Calculated properties

interstitial O near the a-La<sub>2</sub>O<sub>3</sub>/a-SiO<sub>2</sub> interface (in amorphous La<sub>2</sub>O<sub>3</sub>, 4.4 Å from interface 1, coordinated by 2 La and 1 Si in charge state +2 and by 2 La and 1 Si in charge state -2) was studied in HSE (remark: one site in one model; the defect moves or rebonds away from this site; its depth differs with its charge; this method missed its lab check; includes rebonding), where its mass-weighted atomic displacement on charge capture or emission, ΔQ (+2/0) equals 21.4 amu^½ Å.
Within HSE, an O vacancy near the interface of HfO<sub>2</sub>/SiO<sub>2</sub> on Si(001) (within amorphous SiO<sub>2</sub>, 0.8 Å from interface 3 (second SiO<sub>2</sub>/HfO<sub>2</sub> boundary), site bound to 2 Hf + 1 Si) (remark: one site in one model; one charge is only metastable; the defect moves or rebonds away from this site; not converged with the cell's size; this method missed its lab check; includes rebonding) is found to have a mass-weighted atomic displacement on charge capture or emission, ΔQ (+1/0) of 11.5 amu^½ Å.
Substitutional tellurium on the oxygen site (TeO) in wurtzite zinc monoxide (μ<sub>tot</sub>(q = +1) = 1 μB, μ<sub>tot</sub>(q = 0) = 0 μB) was studied in DD-r2SCAN, where its mass-weighted structural difference ΔQ = (Σ m<sub>i</sub> ΔR_i²)^½ between charge states +1 and 0 equals 2.63 amu^½ Å and its maximum displacement of any atom between the q = +1 and q = 0 geometries equals 0.21 angstrom.
Within HSE, a bismuth–nickel defect pair (Bi<sub>Si</sub>–Ni<sub>i</sub>) in elemental silicon-I (μ<sub>tot</sub>(q = +1) = 0 μB, μ<sub>tot</sub>(q = 0) = 1 μB) (remark: the pair isn't bound at some charges) is found to have a mass-weighted structural difference ΔQ = (Σ m<sub>i</sub> ΔR_i²)^½ between charge states +1 and 0 of 0.51 amu^½ Å and a maximum displacement of any atom between the q = +1 and q = 0 geometries of 0.05 angstrom.